rock-salt ScS (Fm-3m), +2% biaxial strain in the (001) plane, other dimensions held
functional: DFT-r2SCAN
mean distance to the nearest neighbour: 2.609 Å
shortest distance from S to its first shell of neighbours: 2.609 Å
longest distance from S to its first shell of neighbours: 2.661 Å